Computed values

When orthorhombic FrAuSe in Cmcm is calculated with HSE06 hybrid DFT, the computed widest gap near the Fermi level is 2.404 eV and the computed gap between filled and empty levels is 2.404 eV.
We ran r2SCAN meta-GGA on substitutional Al on the Zn site in hexagonal KZnSb in P-6m2 (1 in 8) (remark: doubtful: the moment doesn't fit the electron count, so bands are partly filled on this k-mesh) and found that its computed widest gap near the Fermi level is 0.438 eV and its computed gap between filled and empty levels is 0.000 eV.
When a neutral In-on-P antisite defect (site 1 of 2) in monoclinic ordered In0.75Al0.25P0.75As0.25 in Cm (32-atom cell) is calculated with HSE06 hybrid DFT (remark: doubtful: the moment doesn't fit the electron count, so bands are partly filled on this k-mesh), the computed widest gap near the Fermi level is 0.263 eV, the computed gap between filled and empty levels is 0.000 eV, the net spin moment of the cell is 1 μB and the largest spin moment on one atom is 0.134 μB.
When a neutral vacant K site in monoclinic KLaSiSe4 in P21 (28-atom cell) is calculated with r2SCAN+D4, the computed widest gap near the Fermi level is 2.641 eV and the computed gap between filled and empty levels is 0.000 eV.
When a neutral vacant F site (site 4 of 4) in triclinic InNH5OF4 in P-1 (24-atom cell) is calculated with evGW0@r2SCAN, the computed widest gap near the Fermi level is 3.905 eV and the computed gap between filled and empty levels is 3.066 eV.
We ran DFT-LDA on substitutional Br on the Te site (next to 3 Bi) in a sheet of BiSbSeTe2 (25% Br) and found that its computed widest gap near the Fermi level is 0.256 eV and its computed gap between filled and empty levels is 0.000 eV.
When a neutral vacant Se site (site 1 of 4) in trigonal ordered Mg0.125Cd0.875Se0.5Te0.5 in P3m1 (48-atom cell) is calculated with r2SCAN0, the computed widest gap near the Fermi level is 2.010 eV and the computed gap between filled and empty levels is 2.010 eV.
When monoclinic Cs2BeO2 in C2/m is calculated with DFT-LDA, the computed widest gap near the Fermi level is 2.261 eV and the computed gap between filled and empty levels is 2.261 eV.
When substitutional Al on the Cd site (site 1 of 5) in monoclinic Cd5ZnS6 in Pm (1 in 20) is calculated with DFT (PBEsol), the computed widest gap near the Fermi level is 1.082 eV and the computed gap between filled and empty levels is 0.000 eV.
When monoclinic ordered Mg0.25Cd0.75S0.75Se0.25 in Pm is calculated with HSE06 hybrid DFT, the computed widest gap near the Fermi level is 2.232 eV and the computed gap between filled and empty levels is 2.232 eV.
We ran HSE06 hybrid DFT on a neutral native Sn interstitial in orthorhombic Ba2TiSnO6 in Amm2 (30-atom cell) and found that its computed widest gap near the Fermi level is 2.316 eV and its computed gap between filled and empty levels is 2.316 eV.
We ran HSE06 hybrid DFT on substitutional Si on the Sn site in stannite Cu2HgSnSe4 in I-42m (1 in 5) and found that its computed widest gap near the Fermi level is 0.414 eV and its computed gap between filled and empty levels is 0.414 eV. Experimentally, undoped Cu2HgSnSe4 (stannite, I-42m) has a band gap of 0.17 eV (300 K, direct).